Computed values

β-Ga2O3 (C2/m), Li on Ga's site next to Si on Ga's site, charge +1, spin 1, on the Ga site with 4 O at a mean 1.84 Å and the Ga site with 4 O at a mean 1.84 Å, about C1 symmetry, nucleus: Ga with 6 O at 1.91 to 2.09 Å, 2.0 Å from the atom with the most spin by r2SCAN on HSE06 geometries -> Voronoi atomic spin population ρ -0.008 electrons
magnesium oxide (Fm-3m, #225), Pd atom occupying a Mg lattice site (PdMg), charge +1, spin 1/2, about D4h symmetry, nucleus: Pd with 6 O at 2.05 to 2.21 Å, part of the defect and with the most spin by hybrid DFT (HSE06) -> Voronoi atomic spin population ρ 0.612 electrons, p-orbital spin population in the atom's PAW sphere -0.004 electrons, integrated d spin density inside the atomic PAW sphere 0.617 electrons
wurtzite aluminum nitride, Ti–Zr complex (TiAl–ZrAl), charge +1, spin 1/2, about Cs symmetry, nucleus: Ti with 4 N at 1.94 to 2.07 Å, part of the defect and with the most spin by PBEsol on HSE06 geometries -> Voronoi atomic spin population ρ 0.662 electrons
HZO (Pc, #7), W–vacancy complex (WHf–VZr), polar orthorhombic phase, Hf and Zr in alternate (001) planes, charge -1, spin 1/2, about C1 symmetry, nucleus: Hf with 7 O at 2.01 to 2.29 Å, 2.12 Å from the atom with the most spin by PBEsol on HSE06 geometries (remark: this charge is never the stable one) -> Voronoi atomic spin population ρ -0.007 electrons